Simulation summary

IrRhAl$_{6}$ (space group C2/m) by DFT (LDA) → mean density of states in a window of roughly ±0.4 eV centred on E$_{F}$ 0.224 states/eV per atom
Co$_{6}$Ga$_{4}$SnGe$_{3}$ (space group C2) by PET-OMat-S (machine-learned potential) → atomic volume 14 A^3/atom
Ni$_{7}$As$_{2}$Te (space group I4/mmm), (100) facet, film 7.6 angstroms in thickness by DFT (r2SCAN) → γ$_{surf}$ 0.8 J/m²
La$_{2}$Pt$_{5}$Zn$_{5}$ (space group Pmmm), neutral vacancy on the La sublattice (next to 6 Pt and 12 Zn), 24-atom simulation cell by DFT (r2SCAN) → average nearest-neighbor outward relaxation at the defect site -0.013 Å, maximum displacement of a host atom from its unrelaxed position 0.042 Å
CoNiAs (space group F-43m), substitutional Pd impurity at the Co site, substituted fraction x = 1/8 by SevenNet-0 (machine-learned potential) → energy of substitution -0.1 eV
Mg2Rh3Si (space group Cmmm) by PET-OMAD-S (machine-learned potential) → minimum optical phonon frequency ω$_{min}$ at the Γ point (imaginary modes negative) 106.0 1/cm
Ti$_{2}$C (space group Pnma) by DFT (r2SCAN) → mean density of states in a window of roughly ±0.4 eV centred on E$_{F}$ 0.640 states/eV per atom
B$_{7}$N$_{5}$P$_{2}$ (space group R3m), substitutional Si impurity at the B site (site 5 of 7), 3.57% Si doping by GFN1-xTB (tight binding) → mean density of states in a window of roughly ±0.4 eV centred on E$_{F}$ 0.141 states/eV per atom
RuNi$_{4}$Ga$_{5}$ (space group P4/mmm) by DFT-PBEsol → atomic volume 12 A^3/atom
VWGe4 (space group C2/m), (110) surface, 6.1 Å film by DFT-PBEsol → γ$_{surf}$ 1.9 J/m²
HfCuGe$_{2}$ (space group P4/nmm), (101) facet, film 3.5 angstroms in thickness by hybrid DFT (HSE06) → mean density of states in a window of roughly ±0.2 eV centred on E$_{F}$ 0.405 states/eV per atom
stannite-type Cu$_{2}$ZnSnS$_{4}$, substitutional Co impurity at the Cu site, substituted fraction x = 1/8 by DFT (r2SCAN) → energy of substitution 0.6 eV